formula	symmetry	case	theory	remark	result
lone titanium (Ti) atom on free-standing pristine monolayer h-BN, lattice stretched 6% in both in-plane directions	-	-	rev-vdW-DF2 on r2SCAN+rVV10 geometries	the same calculation in r2SCAN+rVV10 missed its lab check	binding strength at the deepest site, measured from the isolated atom (positive if bound) 1.24 eV; E_TS (through-sheet penetration, free atom = 0) 1.70 eV
cleavage of SiH3Cl* into SiH2Cl* + H* on a tetragonal MoSi2(112) slab terminated by Si and pre-covered by 9.7 CO per nm²	-	A = 1.24 nm²	harmonic transition-state theory on rev-vdW-DF2	this method missed its lab check on clean surfaces' barriers; the layer has a lower arrangement that the search missed; the surface itself rearranges; counts from the reactant's rearranged layer; the top may be too high, as its layer is in a higher form than the reactant's; may include a further rebuilding of the surface	log10 γ (reaction probability per gas-phase collision with the surface, no blocking by the layer, 300 °C) -19.1
diamond-cubic germanium	-	substitutional Bi dopant adjacent to a substitutional As dopant, net magnetization 1 μB (q = +1), 0 μB (q = 0)	DD-r2SCAN	one charge is never the lowest (negative U); it has rearranged away from the named sites; the carrier changes its orbital on the way; one vibration describes it poorly; from an extrapolated curve; such barriers missed their lab check, and real ones can be far lower	classical electron capture barrier at charge +1 from the configuration coordinate diagram 0.00 eV; non-radiative electron-capture barrier by Marcus theory, starting from charge state +1 0.00 eV; Marcus barrier for hole capture in charge state 0 0.07 eV
one N2 molecule on free-standing pristine graphene	-	chemisorbed	r2SCAN+rVV10	bonds of the sheet break open; one such state, which may not be the lowest	distance between the center of mass and the sheet midplane 1.12 Å; acute angle between the molecular axis and the sheet normal 90 °; q_Bader(molecule) -1.65 e; minimum N(molecule)–C(membrane) separation 1.41 Å; intramolecular N-N bond length 1.545 Å; maximum atomic displacement in the sheet 1.05 Å
hydroxylated monoclinic HfO2(-111), with 2.3 terminal OH and 2.3 bridging OH per nm²	-	one impact of a neutral 25 eV Ar atom, incident along the normal, aimed at a point 0.1 Å from the highest Hf atom, on a line that passes 1.78 Å from O 0.7 Å below the top and 0.10 Å from Hf 1.7 Å below the top, slab at 0 K, at the moment of the greatest force on the projectile	r²SCAN	not checked against measurements; one trajectory, not a mean	potential energy relative to the slab at rest and the projectile at infinity 20.35 eV
otherwise clean GaP(110)	-	reaction H* + H* → H2(g) (recombinative desorption) at two bonded surface atoms (Ga-H and P-H), simulation cell of area 1.25 nm²	transition-state theory on rev-vdW-DF2//r2SCAN+rVV10	r2SCAN+rVV10 missed its lab check on barriers; a higher saddle may lie on the way	decadic logarithm of the unimolecular rate constant in s⁻¹ for barrier crossing at 400 °C 1.6; decadic logarithm of the unimolecular rate constant in s⁻¹ for barrier crossing at 550 °C 3.7; decadic logarithm of the unimolecular rate constant in s⁻¹ for barrier crossing at 700 °C 5.2
ZrSi2	Cmcm	Re migration by the interstitial mechanism, axes c < a < b	r²SCAN	-	QTAIM (Bader) net atomic charge of Re at the saddle point -1.10 e; m_Re at the TS 0 μB; relaxation volume ΔV_rel at the transition state 17.9 Å³; minimum Re-Si distance at the transition state 2.33 Å; minimum Re-Zr distance at the transition state 2.80 Å
reaction Ru(CH2CHCHCH2)(PhEt)* → Ru(CH2CHCHCH)(PhEt)* + H* on Ru(10-15) precovered with 11.8 H per nm²	-	1.69 nm² cell, PhEt: ethylbenzene	r2SCAN+rVV10//rev-vdW-DF2	the same calculation in rev-vdW-DF2 missed its lab check on clean surfaces' barriers; an adsorbate's ring lies on the surface, and has nearly left its metal; the barrier may be too low, as DFT didn't follow the whole path	reaction barrier measured from the adsorbed reactant 0.66 eV
amorphous In-Ga-Zn oxide (In:Ga:Zn = 5:1:3)	-	O atom (bonded to 1 In and 3 Zn; 2.06 Å from the defect) at interstitial H (charge +1; as a hydroxyl; nearest metals Zn at 2.4 Å, Zn at 2.5 Å, Zn at 2.5 Å, In at 2.6 Å and In at 2.7 Å)	r²SCAN	such values missed their lab check; a learned potential made the glass; the structure isn't a minimum in HSE06; includes a lasting rearrangement of the glass	¹⁷O quadrupolar coupling constant C_Q 2.60 MHz; electric field gradient asymmetry parameter 0.39
Co_i in amorphous La2Hf2O7	-	defect charge +2, ensemble average over cells	r2SCAN+rVV10 on r2SCAN geometries	not checked against measurements; a learned potential made the glass	migration energy barrier to a distance of 10 Å, referenced to the lowest site 1.97 eV
rutile germanium(IV) oxide	No. 136	Co-on-Ge substitution, net magnetization 2 μB (q = -1), 3 μB (q = -2), metastable geometry for q = -1	DD-r2SCAN	a lower electronic state was found; such values missed their lab check	relaxation energy in charge state -1, from the equilibrium geometry of charge state -2 1.10 eV; HR factor, q = -1, starting at the q = -2 geometry 15; effective vibrational quantum ħΩ at charge -1 along the generalized coordinate Q between charge states -1 and -2 67 meV; relaxation energy in charge state -2, from the equilibrium geometry of charge state -1 1.19 eV; HR factor, q = -2, starting at the q = -1 geometry 16; effective vibrational quantum ħΩ at charge -2 along the generalized coordinate Q between charge states -1 and -2 67 meV
the reaction Ti(CH3CH(CH3)O)3* → Ti(CH3CH(CH3)O)2* + CH3CH(CH3)O* on Si/Ti-terminated Ti5Si3(0001)	-	-	rev-vdW-DF2	this method puts whole depositions too far uphill; the program warned about an electronic state	surface reaction energy ΔE, each adsorbate in its own cell -0.69 eV
α-cristobalite SiO2(101) with 4.9 single silanols per nm²	-	reaction Zn-O-H* + GaMe3 → Zn-O-GaMe2* + CH4 (next cycle's ligand exchange; following O-H* + ZnMe2 → O-ZnMe* + CH4 and then O-ZnMe* + H2O → O-Zn(OH)* + CH4; the grafted Zn is bonded to one O and one OH of the surface), 1.63 nm² cell	rev-vdW-DF2//r2SCAN+rVV10	r2SCAN+rVV10 missed its lab check on barriers; a higher saddle may lie on the way; a lower path may exist	energy barrier relative to the adsorbed reactants 0.93 eV; ΔE‡ relative to separated reactants 0.07 eV; reverse barrier height measured from the adsorbed product state 1.39 eV
clausthalite (lead monoselenide)	-	Au-on-Pb substitution	r2SCAN+rVV10	-	distance between Au and its nearest neighbor Se in the -1 charge state 2.45 Å; Au displacement from the ideal lattice site, charge state -1 1.47 Å
amorphous form of HfOF2	-	reaction Hf(NMe2)4* → Hf vacancy + Hf(NMe2)4(g) at a top Hf atom (originally bonded to 6 F), cell area 1.39 nm²	rev-vdW-DF2//r2SCAN+rVV10	not checked against measurements; one site of one small amorphous model	E_des of the etch product 2.50 eV
amorphous mixed oxide of indium, gallium and zinc in the atomic proportions 3:1:1	-	Ga atom (bonded to 4 O; to 5 O without the defect; 3.98 Å from the defect) at interstitial H (charge -1; as H on metal; nearest metals Ga at 1.8 Å, In at 1.9 Å, Zn at 3.0 Å, In at 3.4 Å and In at 3.4 Å)	r²SCAN	not checked against measurements; a learned potential made the glass; usually not the lowest form at this charge; without the cell's charged background, about 0.2 eV higher per unit of positive charge; with the core hole its sign may differ	initial-state ΔBE(Ga 1s) vs. the Ga mean in the defect-free film -0.21 eV; Ga 1s binding energy shift in the initial-state approximation, relative to the same atom without the defect -0.25 eV